DFT results

* tetragonal NbSiAs in P4/nmm: PET-MAD-S 1.6 (machine-learned potential) E_form -0.6 eV atom⁻¹